Computed values

1. adsorbed CF₃COOH on bare W(110), molecular adsorption, coverage 0.88 nm⁻²: r2SCAN+rVV10 (remark: this method missed its lab check) adsorption energy (negative if bound) -2.50 eV
2. h-BN, Er at the B position: HSE distance from the Er atom to its nearest neighbour, N (charge +1) 2.07 Å, displacement of the Er atom from the lattice site (charge +1) 1.25 Å, distance from the Er atom to its nearest neighbour, N (charge 0) 2.06 Å, displacement of the Er atom from the lattice site (charge 0) 1.07 Å, distance from the Er atom to its nearest neighbour, N (charge -1) 2.09 Å, displacement of the Er atom from the lattice site (charge -1) 1.08 Å
3. B3 aluminum phosphide, boron atom occupying a phosphorus lattice site (BP): r2SCAN with HSE06 band edges (remark: a further charge may be stable) highest stable charge 0.00 e, lowest stable charge -2 e
4. gaseous WSCl, name: chlorosulfidotungsten: ωB97M-V//ωB97X-D3(BJ) (remark: not checked against measurements; a ground state's spin is unsure) adiabatic electron affinity 2.25 eV, anion vertical detachment energy 2.36 eV
5. reaction AlHCl₂(a) → AlHCl(a) + Cl(a) on Al-terminated γ-TiAl(110): harmonic transition-state theory on rev-vdW-DF2 (remark: this method missed its lab check on barriers) log10 of the forward rate constant in s⁻¹ (200 °C) 8.9, log10 of the forward rate constant in s⁻¹ (300 °C) 9.6, log10 of the forward rate constant in s⁻¹ (400 °C) 10.1, log10 of the backward rate constant in s⁻¹ (300 °C, per site at unit coverages) 11.7, log10 of the reaction probability per collision from the gas (300 °C) 0.0
6. cubic rhodium aluminide (RhAl) in Pm3̄m, oxygen at an interstitial site (Oᵢ), P_O₂ = 1 bar, solid solution only, compounds not considered: RPBE on rescaled r2SCAN geometries (remark: not checked against measurements) log10 of the solubility in O atoms per host atom (100 °C) -11.7, log10 of the solubility in O atoms per host atom (400 °C) -8.4, log10 of the solubility in O atoms per host atom (800 °C) -6.8
7. OH-terminated amorphous TiO₂ (4.1 OH nm⁻²), inhibitor layer of pyridine (bound by pyridine + H* → C5H6N*), 1.46 nm² periodic slab model: ωB97M-V//r2SCAN+rVV10 (remark: r2SCAN+rVV10 missed its lab check on layers' densities and losses; one more molecule would fit; one patch of a glass that a learned potential made) reaction energy per added molecule (from 0.7 to 1.4 per nm²) -1.05 eV, reaction energy per added molecule (from 1.4 to 2 per nm²) -0.79 eV
8. the reaction Sc(CH3NC(CH3)NCH2)(Me-amd)2* → Sc(Me-amd)2* + CH3NC(CH3)NCH2* on Sc/Si-terminated ScSi(010) (axes c < a < b), Me-amd: N,N'-dimethylacetamidinate: optB88-vdW//rev-vdW-DF2 (remark: the same calculation in rev-vdW-DF2 missed its lab check; the program warned about an electronic state) activation barrier from the adsorbed reactant 0.73 eV
9. clean (0001) facet of α-phase Al₂O₃, ordered monolayer of the carboxylic acid C7H6O2 (R-COOH → RCOO* + H*, R = phenyl, H* on a surface anion): optB88-vdW on rev-vdW-DF2 geometries (remark: not checked against measurements; a small difference, which magnifies errors) reaction energy per added molecule (on going from 2.56 to 3.41 per nm², negative if favourable) -3.2 eV, reaction energy per added molecule (on going from 3.41 to 5.11 per nm², negative if favourable) -2.4 eV
10. Ga₂O₃ in the amorphous state, O atom (bonded to 3 Ga; 3.59 Å from the defect) at an O vacancy (charge +2; the missing O was bonded to 3 Ga; nearest metals Ga at 1.8 Å, Ga at 2.2 Å, Ga at 2.4 Å, Ga at 2.4 Å and Ga at 3.2 Å): r²SCAN (remark: such values missed their lab check; a learned potential made the glass; includes a lasting rearrangement of the glass) quadrupole coupling C_Q of ¹⁷O 6.11 MHz, field-gradient asymmetry η 0.43
11. L21 ScNi₂Ga, r2SCAN-relaxed structure: GGA-PBEsol mean Fermi velocity 5.01 ×10⁵ m/s
12. SiO₂(101) (α-cristobalite, single SiOH: 4.9 nm⁻²), surface O atom (bonded to Si, and to Mo of the adsorbate; 0.4 Å below the adsorbate-free surface's top heavy atom) beside the adsorbed product of the step O-MoCl4* + AlHMe2 → O-MoHCl3* + AlMe2Cl (earlier: MoCl5 binds at O-H and loses Cl as HCl), surface coverage 0.61 nm⁻²: r2SCAN ΔSCF on r2SCAN+rVV10 geometries (remark: its lab check passed, but had no case like this; the product may have lower forms) core-level O 1s binding energy (from the vacuum level of the adsorbate-free surface, calibrated to one measured line) 538.58 eV, core-level O 1s binding-energy shift (relative to the substrate's own line) 0.61 eV, initial-state part of the O 1s shift (relative to the substrate's own line) 1.77 eV, final-state (screening) part of the O 1s shift (relative to the substrate's own line) -1.16 eV
13. indium phosphide (InP), silicon atom occupying a phosphorus lattice site (SiP), N↑ − N↓ equivalent to 1 μB at q = 0 and 0 μB at q = -1: DD-r2SCAN (remark: such values missed their lab check) vertical emission energy if radiative (electron capture at charge 0) 1.11 eV, vertical photoionization energy (hole release from charge 0) 0.37 eV
14. CH₂NH₂* dissociation to CHNH₂* and H* on the Mo/N termination of β-Mo₂N(001): RPBE//rev-vdW-DF2 (remark: the program warned about an electronic state) activation barrier from the adsorbed reactant 0.92 eV
15. CH adsorbed on the NiSi (010) facet terminated by nickel and silicon (b axis shortest, c axis longest): optB88-vdW//rev-vdW-DF2 (remark: the same calculation in rev-vdW-DF2 missed its lab check) formation energy (against CH4(g) and H2(g)) 0.87 eV
16. an In dangling bond (backed by two P and one O) near the interface of Al2O3 on In-terminated InP(001), 0.5 Å into the InP from interface 1, the upper cation-terminated (001) face of InP against Al2O3, total charge +1, reaction: In-H + H on an anion → bare In + H2: HSE (remark: one path at one site in one model; an end point may not be fully relaxed; not checked against measurements) energy of the initial state relative to the neutral dangling bond alone, H2 in the gas and a hole at the valence edge of InP -1.74 eV, energy of the final state relative to the neutral dangling bond alone, H2 in the gas and a hole at the valence edge of InP -1.48 eV
17. perovskite-type CaZrO₃, 0% biaxial strain in the (001) film plane, Pnma symmetry: GGA-PBEsol (remark: not checked against measurements) lowest zone-center optical phonon (20-atom cell, no LO-TO splitting) 86 cm-1, highest zone-center optical phonon (20-atom cell, no LO-TO splitting) 760 cm-1
18. single Sc atom on freestanding monolayer h-BN with a tetravacancy (one N and its three nearest neighbours missing), where the adatom comes to rest: r2SCAN+rVV10 (remark: this method missed its lab check) distance from the sheet's mid-plane 0.01 Å
19. cubic copper (Cu) in Fm3̄m, (3 1̄ 1) facet, unreconstructed (100) vicinal: LDA on rescaled PBEsol geometries (remark: not checked against measurements) work function 4.8 eV
20. an isolated pair of neutral Ge and Ru atoms, lowest electronic state found, relative to the separate atoms: scalar-relativistic r2SCAN (remark: not checked against measurements) interaction energy (0.7 Å apart) 636.8 eV, interaction energy (0.8 Å apart) 385.0 eV, interaction energy (0.9 Å apart) 241.1 eV, interaction energy (1 Å apart) 152.3 eV, interaction energy (1.1 Å apart) 95.92 eV, interaction energy (1.2 Å apart) 59.54 eV
21. amorphous indium gallium zinc oxide with an atomic ratio of In:Ga:Zn = 10:1:1, In atom (with a share of the trapped electrons; neighbours O at 2.13, 2.14, 2.35 and 2.55 Å; nearest metal In at 2.91 Å; 5.1 Å from the defect) at an O vacancy holding one H (charge -1; as H on metal; the missing O was bonded to 4 In; nearest metals In at 2.2 Å, In at 2.2 Å, In at 2.2 Å, In at 2.3 Å and In at 3.6 Å): HSE06 ΔSCF on r2SCAN geometries (remark: not checked against measurements; a learned potential made the glass; it may ionize in a larger cell; metals trap two of the electrons, and in HSE06 such forms are almost never as stable as charge +1; without the cell's charged background, about 0.2 eV higher per unit of positive charge) core-level In 3d binding-energy shift (relative to its element's mean in the defect-free film) -0.55 eV
22. InGaZnO₄ in the amorphous state, O atom (bonded to 1 In, 1 Ga and 1 Zn; to 1 In, 2 Ga and 1 Zn without the defect; 3.22 Å from the defect) at interstitial H (charge -1; as a hydroxyl; nearest metals Zn at 2.2 Å, Zn at 2.3 Å, Ga at 2.4 Å, In at 2.7 Å and In at 3.0 Å): LAK on r2SCAN geometries (remark: such values missed their lab check; a learned potential made the glass; it may ionize in a larger cell; metals trap two of the electrons, and in HSE06 such forms are almost never as stable as charge +1; includes a lasting rearrangement of the glass) quadrupole coupling C_Q of ¹⁷O -3.83 MHz
23. isolated neutral Ga–I diatomic system, lowest electronic state obtained, classical binary collision, repulsive part of the potential only, energy in the centre-of-mass frame: scalar-relativistic ωB97M-V (remark: not checked against measurements) momentum-transfer cross section (at 100 eV) 4.69 Å², momentum-transfer cross section (at 300 eV) 2.96 Å², momentum-transfer cross section (at 1000 eV) 1.66 Å², momentum-transfer cross section (at 3000 eV) 0.867 Å²
24. orthorhombic titanium disilicide (TiSi₂) in Fddd, anti-site disordering, chemical long-range order 0.51 on a scale from 0 for random to 1 for ordered: LDA on PBEsol geometries (remark: the lattice partly rebuilt itself on relaxing; a cell changed shape, which a film might not allow; not fully relaxed) density of states at the Fermi level 0.52 states/(eV atom), energy above the perfect crystal 0.316 eV/atom
25. gas-phase reaction Ca(NEt2)2 → CaH(NEt2) + EtN=CHMe: transition-state theory on PBE0-D3(BJ) (remark: not checked against measurements; the saddle lies below the separated products) log10 of the high-pressure rate constant in s⁻¹ (200 °C) 1.7, log10 of the high-pressure rate constant in s⁻¹ (300 °C) 4.9, log10 of the high-pressure rate constant in s⁻¹ (400 °C) 6.2
26. gaseous MoBr3: PBE0-D3(BJ) dipole moment 0.00 D, HOMO energy -7.13 eV, theoretical HOMO-LUMO gap 3.49 eV, zero-point energy 6.4 kJ/mol, standard entropy at 298 K 373 J/(mol K)
27. Li2RhIn in F-43m: r2SCAN + Boltzmann transport with electron-phonon scattering (remark: this method missed its lab check on Hall coefficients for a constant mean free path) ordinary weak-field Hall coefficient at 295 K (negative if electron-like) 0.800 ×10⁻¹⁰ m³/C, phonon-limited Hall mobility at 295 K 9.8 cm²/(V s)
28. Ir(111) surface with a 1/4 ML (2×2) oxygen overlayer in fcc hollow sites, B atom (in B2H4; bonded to 4 H and B) of reacted B2H6 (split into B2H4 (on Ir and O) and 2 × H (on Ir)), surface coverage 0.98 nm⁻²: r2SCAN ΔSCF on r2SCAN+rVV10 geometries (remark: not checked against measurements; other products may be lower) core-level B 1s binding-energy shift (relative to B bonded to 4 H and B in gaseous B2H6, after adding the adsorbate-free surface's work function) -3.06 eV, initial-state part of the B 1s shift (relative to B bonded to 4 H and B in gaseous B2H6, after adding the adsorbate-free surface's work function) -0.44 eV, final-state (screening) part of the B 1s shift (relative to B bonded to 4 H and B in gaseous B2H6, after adding the adsorbate-free surface's work function) -2.62 eV
29. the reaction CH3CH2CH2* → CH3CH2CH* + H* on Ru(0001): r2SCAN+rVV10//rev-vdW-DF2 (remark: the same calculation in rev-vdW-DF2 missed its lab check) activation barrier from the adsorbed reactant 0.25 eV
30. one Cu atom on free-standing monolayer 1H-MoS2 with two neighbouring empty S columns, at the transition state for passing through: r2SCAN+rVV10 distance from the sheet's mid-plane 0.00 Å, Bader charge of Cu 0.06 e, Hirshfeld moment of Cu 0.09 μB, net spin moment 1 μB, shortest Cu-Mo distance 2.26 Å, shortest Cu-S distance 2.43 Å
31. hydroxylated monoclinic HfO₂ (1̄11) facet with 2.3 terminal OH and 2.3 μ-OH groups per nm², C atom (bonded to 2 H, O and C) of intact adsorbed EtOH, surface coverage 0.76 nm⁻²: HSE06 ΔSCF on r2SCAN+rVV10 geometries (remark: not checked against measurements) core-level C 1s binding-energy shift (relative to C bonded to 2 H, O and C in gaseous EtOH) -0.80 eV
32. gas-phase dissociative electron attachment e⁻ + Ir(allyl) → Ir⁻ + allyl: CCSD(T)//ωB97X-D3(BJ) (remark: not checked against measurements; some of this molecule's thresholds have a large triples correction; includes a large, rough spin-orbit shift) thermochemical threshold energy at 0 K 1.62 eV